Within DFT-r2SCAN, an O atom (bonded to 1 Ga and 3 Zn; to 1 Ga and 2 Zn without the defect; 2.79 Å from the defect) at interstitial H (charge -1; as a hydroxyl; nearest metals Zn at 2.2 Å, Zn at 2.4 Å, Zn at 2.5 Å, Zn at 2.6 Å and Zn at 2.7 Å) in amorphous Ga-Zn oxide (Ga:Zn = 1:2) (remark: such values missed their lab check; a learned potential made the glass; metals trap two of the electrons, and in HSE06 such forms are almost never as stable as charge +1; includes a lasting rearrangement of the glass) is found to have a ¹⁷O quadrupolar coupling constant C_Q of -3.29 MHz and a quadrupolar asymmetry parameter ηQ of 0.51.
planar-constrained hexagonal h-AlN with 8.33% of the cations replaced by Zn and 8.33% by Zr (in-plane lattice fixed to that of wurtzite (0001) at +3% biaxial strain, one Al40Zn4Zr4N48 special quasirandom structure) was studied in DFT (LDA) (remark: not checked against measurements), where its relative energy with respect to the wurtzite film equals 141.6 meV per formula unit.
Within ωB97X-D3(BJ), the gas-phase protolysis Ni(CH2CHCH2)Cp + PH3 → Ni(PH2)Cp + CH3CHCH2 is found to have a H-C bond length in the second product (bond formed by the reaction) of 1.10 angstrom and a Mayer bond order of the new H-C bond in the second product of 0.96.
A Ru-on-Al substitution (Ru_{Al}) in Ga3AlP4 (P-43m) (chemically ordered alloy) was studied in DD-RSH-CAM (remark: less sure for a partly filled d or f shell), where its donor level (+1/0) above Ev equals 1.09 eV, its donor level (+1/0) below Ec equals 1.29 eV, its acceptor level (0/−1) above Ev equals 1.45 eV, its acceptor level (0/−1) below Ec equals 0.93 eV, its double acceptor level (−1/−2) above Ev equals 1.99 eV and its double acceptor level (−1/−2) below Ec equals 0.38 eV.
Within r2SCAN on HSE06 geometries, a Co-on-B substitution (Co_{B}) in c-BN (charge +1, spin 1/2, about Cs symmetry, nucleus: N with 4 B at 1.54 to 1.57 Å, 3.97 Å from the atom with the most spin) is found to have a ¹⁴N nuclear quadrupole coupling constant of -0.28 MHz and a Voronoi atomic spin population ρ of 0.017 electrons.
Within rev-vdW-DF2, the loss of one O atom from adsorbed RuOF4 to the Ru(0001) surface, leaving RuF4* and O*, at a NH precoverage of 7.9 per nm² (surface cell area 1.02 nm²) (remark: this method missed its lab check on clean surfaces' barriers; the layer rearranges into a higher form than its reference, and a lower one may exist) is found to have a reaction barrier measured from the adsorbed reactant of 0.64 eV, a TS energy vs. gas-phase reactant of -3.66 eV and a coverage-induced shift of the transition-state energy from its clean-surface value, both relative to the gas phase of 0.89 eV.
An O atom (neighbours Ga at 1.81 Å (which has 4 O), Zn at 1.95 Å (4 O), Zn at 1.95 Å (4 O); 3.22 Å from the defect) at an O vacancy (charge 0; the missing O was bonded to 1 Ga and 3 Zn; nearest metals Zn at 1.4 Å, Zn at 1.8 Å, Zn at 1.9 Å, Ga at 3.0 Å and Zn at 3.4 Å) in amorphous ternary oxide containing gallium and zinc in a mole ratio of 1 to 5 was studied in HSE06 on r2SCAN geometries (remark: such values missed their lab check; a learned potential made the glass; includes a lasting rearrangement of the glass; the sign means little, as η is near 1), where its ¹⁷O quadrupolar coupling constant C_Q equals 5.60 MHz and its quadrupolar asymmetry parameter ηQ equals 0.96.
H at an O vacancy near the interface of HfO2/SiO2 on Si(001) (structural model 2) (0.0 Å below the upper SiO2/Si(001) interface (interface 1), in the Si) was studied in TASK (remark: one site in one model; shallow levels aren't counted), where its most stable defect charge state with the Fermi energy at the top of the silicon valence band equals 1 e and its q(EF = EC), Si equals -1 e.
A C atom (bonded to 3 H and O) of intact adsorbed SiMe3(OMe) on clean monoclinic HfO2(-111) slab (adsorbate coverage of 0.76 per nm²) was studied in PBEsol ΔSCF on r2SCAN+rVV10 geometries (remark: its lab check passed, but had no case like this), where its C 1s core-level binding energy (CLBE, from the surface's pre-adsorption vacuum level, aligned to one measured peak) equals 291.90 eV.
Within HSE06 on r2SCAN geometries, Hf-substituted α-Ga2O3 (R-3c) ([Hf] = 2.6×10²¹ cm⁻³, 6.25% of Ga sites) (neutral dopants in a periodic supercell, undoped r2SCAN lattice parameters, without SOC) (remark: this method missed its lab check) is found to have a Fermi energy measured from the top of the valence band of 6.441 eV, an electron conductivity effective mass of 0.525 m₀ and a bare plasma energy of 2.61 eV.
Within B3LYP-D4/C-PCM, the second intermediate in the aqueous cleavage of the Sc-O bond of Sc(OH)2(H2O)-OSi(OH)3 (a cluster model of a silicate of Sc) by H2O2 (keeping its O-O bond) (3 further explicit waters, etchant at 1 mol/L, a path on which the metal first binds the new group; at this point: with the bond whole and a new group other than water on the metal) is found to have a Sc-O bond distance (bond to the leaving group) of 2.055 angstrom.
An ordered monolayer of the phosphonic acid C6H6F9O3P (R-PO(OH)2 → RPO3H* + H*, R = 1H,1H,2H,2H-perfluorohexyl, H* on a surface anion) on bare GaN(10-10) was studied in optB88-vdW on rev-vdW-DF2 geometries (remark: not checked against measurements; a small difference, which magnifies errors; at one density or more, protons moved, so the layer isn't quite the equation's product), where its incremental reaction energy per added molecule (2.03 → 2.43 nm⁻², negative if exothermic) equals -5.4 eV and its incremental reaction energy per added molecule (2.43 → 3.04 nm⁻², negative if exothermic) equals -6.4 eV.
The reaction Al-O + HCl → Al-Cl + H-O of one molecule with one Al-O bond in a-Zr2Al2O7 (at one 1.74 Å bond picked for a low transition state, with the attacked Al bonded to 4 O, and the leaving O to 2 Al and 1 Zr at angles of 115° and 129° to the bond, before the molecule comes) was studied in r2SCAN+rVV10 (remark: a learned potential made the glass), where its attacked-Al Bader charge equals 2.48 e and its net atomic charge of the leaving O from Bader analysis equals -1.58 e.
The reaction Al* + 3 F* + 3 Zn(C2H5)2(g) → Al vacancy + Al(C2H5)3(g) + 3 ZnF(C2H5)(g) at a top Al atom (originally bonded to 5 F) on α-AlF3(11-20) (1.39 nm² cell) was studied in RPBE//r2SCAN+rVV10 (remark: r2SCAN+rVV10 missed its lab check on which materials etch), where its ΔE_overall per atom removed equals 4.38 eV.
The band of the In-N stretch of N bonded to two C and In (mixed with the skeletal bend at N bonded to two C and In; one mode per cell) at the reacting site after the step SiMe3(NMe2) → SiMe3* + NMe2* on bare InP(110) (1.5 nm² cell) was studied in rev-vdW-DF2 (remark: the product may have lower forms), where its harmonic vibrational wavenumber ν̃ equals 482 cm⁻¹.
An Au-on-Si substitution (Au_{Si}) in TiSi (Pnma) (chemical potentials bounded by the elemental phases or spontaneous vacancy formation, competing compounds not considered) was studied in PBEsol on r2SCAN geometries (remark: not checked against measurements), where its dissolution energy of Au from bulk Au (Ti-rich) equals -0.09 eV and its dissolution energy of Au from bulk Au (Si-rich) equals 1.62 eV.
An O atom (bonded to 2 In and 2 Zn at 1.89 to 2.15 Å) in non-crystalline In–Ga–Zn oxide with [In]:[Ga]:[Zn] = 2:1:2 (melt-quench model no. 6, without defects) was studied in DFT-r2SCAN (remark: such values missed their lab check; a learned potential made the glass), where its ¹⁷O quadrupolar coupling constant C_Q equals 2.31 MHz and its quadrupolar asymmetry parameter ηQ equals 0.55.
Within r2SCAN ΔSCF, a metal with a share of the trapped electrons at an O vacancy (charge 0) in amorphous ternary oxide containing indium and gallium in a mole ratio of 1 to 1 (remark: not checked against measurements; a learned potential made the glass; some sites may ionize in a larger cell; some sites aren't minima in HSE06; some sites include a lasting rearrangement of the glass) is found to have an In 3d binding energy minus its mean value in the defect-free film (averaged over 31 In sites) of -0.31 eV, an In 3d CLS (min. of 31 In sites, site BE minus average In BE in the defect-free film) of -0.82 eV, an In 3d binding energy minus its mean over In atoms in the defect-free film, highest of 31 sites where the atom in question is In of 0.19 eV, an In 3d XPS BE shift variability between sites where the probed atom is In (1 SD, n = 31) of 0.26 eV, an avg. ΔBE(In 3d) (4 sites bonded to 3 O, vs. mean In BE of the defect-free film) of -0.16 eV and an avg. ΔBE(In 3d) (20 sites bonded to 4 O, vs. mean In BE of the defect-free film) of -0.30 eV.
Within r2SCAN+rVV10, a freestanding (001)-oriented monoclinic HfO2 (P21/c) thin film with a thickness of 6 cation layers ((2×1) surface supercell, unpassivated, 1 La_Hf + 1 F_O per 53 Å², dopants in the subsurface (second) cation layer) (remark: not checked against measurements; includes a lasting rearrangement of the host) is found to have a ΔE_sol for host + hexagonal La2O3 + HF → La-doped host + monoclinic HfO2 + H2O of -0.398 eV per La and a doping-induced change in the vacuum level difference (dopant-side surface minus opposite surface) of 0.23 eV.
A Ga atom (bonded to 4 O; to 5 O without the defect; 3.68 Å from the defect) at interstitial H (charge -1; as H on metal; nearest metals Ga at 1.6 Å, In at 2.5 Å, Ga at 2.7 Å, Ga at 2.8 Å and In at 3.5 Å) in amorphous ternary oxide containing indium and gallium in a mole ratio of 1 to 2 was studied in LAK on r2SCAN geometries (remark: such values missed their lab check; a learned potential made the glass; usually not the lowest form at this charge; includes a lasting rearrangement of the glass), where its ⁷¹Ga C_Q equals 13.9 MHz.
α-PbO2-type TiO2 with 4 V for Ti and 1 Ti vacancy in 16 formula units (lowest in energy of the arrangements tried, cell shape and volume relaxed) was studied in HSE06 on r2SCAN+rVV10 geometries (remark: the same calculation in r2SCAN+rVV10 missed its lab check; these methods wrongly put other TiO2 phases below rutile; the α-PbO2-type cell's phonons weren't tested), where its E − E_rutile equals -2.7 meV per formula unit.
the reaction Al(CH3)2Cl* → Al(CH3)Cl* + CH3* on Al-terminated γ-TiAl(110) precovered with 4.4 N(CH3)2 per nm² (surface cell area 1.37 nm²) was studied in harmonic transition-state theory on RPBE//rev-vdW-DF2 (remark: may be too fast, as any rise to the separated fragments isn't counted; the reactant is unbound in this method, so this means little), where its base-10 logarithm of the forward reaction rate constant in s⁻¹ at 200 °C equals -18.9, its base-10 logarithm of the forward reaction rate constant in s⁻¹ at 300 °C equals -13.9 and its base-10 logarithm of the forward reaction rate constant in s⁻¹ at 400 °C equals -10.5.
The etch step (*Si)2(*SiCl)SiCl + ClF(g) → (*Si)2SiClF + *SiCl2 (ClF breaking the Si-Si dimer bond) on Si(100)-(2×1), with one Cl on each dimer atom (1.18 nm² cell) was studied in transition-state theory on rev-vdW-DF2//r2SCAN+rVV10 (remark: r2SCAN+rVV10 missed its lab check on barriers; a lower path may exist; for an etchant aimed at that atom, though a free one may go elsewhere), where its log₁₀ of the barrier-crossing rate (s⁻¹ per free site) from the gas phase at 25 °C and 1 Torr equals -3.3, its log₁₀ of the barrier-crossing rate (s⁻¹ per free site) from the gas phase at 250 °C and 1 Torr equals -0.9, its log₁₀ of the barrier-crossing rate (s⁻¹ per free site) from the gas phase at 600 °C and 1 Torr equals 0.6, its log10(k/s⁻¹) for barrier crossing from the adsorbed state at 25 °C equals 3.4 and its log10(k/s⁻¹) for barrier crossing from the adsorbed state at 250 °C equals 7.1.
Random substitution of aluminum by vanadium in NiAl (Pm-3m) (defect concentration 6% on the Al sublattice, 2.8 per 100 sites overall, FM starting configuration, frozen lattice, orientationally averaged) was studied in LDA + Kubo-Greenwood on PBEsol geometries, where its ρ0↑ (↑ = spin parallel to the starting moments) equals 83 μΩ cm and its spin-resolved residual resistivity for spin opposite to the starting magnetization equals 75 μΩ cm.